Simulation summary

| Compound | Space group | Case | Method | Remark | Result |
|---|---|---|---|---|---|
| FeNbSe4 | Cm | sheet, 1 layer | DFT-LDA | - | density of states at the Fermi level 0.295 states/eV per atom |
| rocksalt CHf | No. 225 | - | DFT-LDA | - | density of states at the Fermi level 0.150 states/eV per atom; mean Fermi velocity 5.867 10⁵ m/s |
| Ni | - | (311)-oriented surface, 9.4 Å film | DFT (PBE) | - | density of states at the Fermi level 1.549 states/eV per atom; spin polarisation near the Fermi level -80.57 %; largest spin moment on one atom 0.741 μB |
| titanium nitride TiN | - | - | DFT-LDA | - | density of states at the Fermi level 0.410 states/eV per atom; mean Fermi velocity 7.286 10⁵ m/s |
| tantalum silicide TaSi₂ | - | (001)-oriented film, about 8 Å thick, with Al for the outermost Si | MS2 | - | density of states at the Fermi level 0.244 states/eV per atom |
| intermetallic Ta₅Nb | No. 10 | (100)-oriented surface, 8.5 Å film | r2SCAN+D3(BJ)-ATM | - | density of states at the Fermi level 1.284 states/eV per atom |
| gallium selenide Ga₂Se₃ | No. 167 | - | MS2 | - | density of states at the Fermi level 0.011 states/eV per atom |
| intermetallic VCoCu | No. 44 | (010)-oriented surface, 7.0 Å film | DFT (PBE) | - | density of states at the Fermi level 1.301 states/eV per atom |
| ordered Ta₀.₅Nb₀.₅N | No. 187 | (11-20)-oriented surface, 8.9 Å film | DFT (PBEsol) | - | density of states at the Fermi level 0.278 states/eV per atom |
| barium tin germanide BaSnGe₂ | No. 63 | (001)-oriented surface, 7.8 Å film | r2SCAN meta-GGA | doubtful | density of states at the Fermi level 0.112 states/eV per atom |
| platinum nickel silicide PtNiSi₂ | No. 26 | (010)-oriented surface, 17.6 Å film | DFT-LDA | - | density of states at the Fermi level 0.500 states/eV per atom |
| PtRu2GaAl2 | Cmmm | (100) surface, 8.5 Å film | DFT (PBEsol) | - | density of states at the Fermi level 0.561 states/eV per atom |